{"compound": "InGaZnO₄ in the amorphous state", "system": "O atom (bonded to 2 Ga and 1 Zn; 2.96 Å from the defect) at an O vacancy holding one H (charge -1; as H on metal; the missing O was bonded to 1 Ga and 2 Zn; nearest metals Zn at 1.9 Å, Ga at 2.0 Å, Zn at 2.1 Å, Ga at 2.6 Å and Zn at 2.9 Å)", "method": "LAK on r2SCAN geometries", "remark": "such values missed their lab check; a learned potential made the glass; metals trap two of the electrons, and in HSE06 such forms are almost never as stable as charge +1; includes a lasting rearrangement of the glass", "¹⁷O C_Q [MHz]": 4.69}